RPBE ΔSCF on r2SCAN+rVV10 geometries run on bare NiSi(010), in the setting Pnma, whose b is the shortest axis, surface Ni atom (bonded to 4 Si, and to Cl of the adsorbate; 0.1 Å above the adsorbate-free surface's top heavy atom) beside reacted Si2Cl6 (split into Cl4Si2 (on Ni and Si) and 2 × Cl (on Si)), coverage 0.89 per nm² (remark: its lab check passed, but had no case like this; the thin slab distorts; the surface is metastable, as it has a lower form; its calibration, in a metal, may not carry over; other products may be lower) finished: Ni 2p3/2 core-electron binding energy (CEBE) from EF on a scale anchored to one measured line = 852.79 eV
RPBE ΔSCF on r2SCAN+rVV10 geometries run on bare (110) face of NiAl, surface Ni atom (bonded to H, 6 Al and 4 Ni, and to Si of the adsorbate; level with the adsorbate-free surface's top heavy atom; one of 2 alike) beside intact adsorbed Si2H6, surface concentration Γ = 1.08 nm⁻² (remark: its lab check passed, but had no case like this; partly dissociated, with a bond stretched by over 18%) finished: Ni 2p3/2 core-electron binding energy (CEBE) from EF on a scale anchored to one measured line = 853.21 eV, nickel 2p3/2 core-electron binding energy shift (ΔCEBE) from the same level in the substrate = 0.34 eV